According to MACE-MPA-0 (machine-learned potential), BaNiSn2Ge [I4mm] has an elastic stiffness c44 of 29.67 GPa, an isotropic Poisson ratio (VRH) of 0.285, a longitudinal wave velocity of the polycrystalline aggregate of 3.799 km/s, a polycrystalline shear wave velocity of 2.084 km/s and a Debye temperature Θ_D from the average sound velocity of 237.9 K.